Computed values

According to r2SCAN, Cu$_{2}$BaF$_{8}$ in C2 has a distance to the next valence band of 0.26 eV.

At the r2SCAN level, PtDySb in F$\bar{4}$3m shows a distance to the next valence band of 0.00 eV.

According to r2SCAN+rVV10, Au$_{2}$HgTe$_{2}$ in C2/m has a distance to the next valence band of 0.85 eV.

According to r2SCAN+rVV10, C$_{6}$H$_{18}$Si$_{2}$Te in C2/c has a distance to the next valence band of 0.00 eV.

At the r2SCAN+rVV10 level, GaGeAsS in P3m1 shows a distance to the next valence band of 0.41 eV.

According to r2SCAN, Ti$_{4}$Sr$_{3}$BaO$_{12}$ in P4/mmm has a distance to the next valence band of 0.00 eV.

At the r2SCAN+rVV10 level, C6H6BNO4 in P21/c shows a distance to the next valence band of 0.00 eV.

According to r2SCAN, monoclinic Cu2ZrTeSeS in C2/m has a distance to the next valence band of 0.29 eV.

According to r2SCAN, thortveitite-type Ca2As2O7 in C2/m has a distance to the next valence band of 0.04 eV.

According to r2SCAN+rVV10, C$_{11}$H$_{16}$ClN$_{5}$O$_{2}$ in Cc has a distance to the next valence band of 0.00 eV.

According to r2SCAN+rVV10, C$_{14}$H$_{15}$BrO$_{4}$S in P$\bar{1}$ has a distance to the next valence band of 0.12 eV.

According to r2SCAN, CdZn$_{2}$B$_{2}$O$_{6}$ in P1 has a distance to the next valence band of 0.21 eV.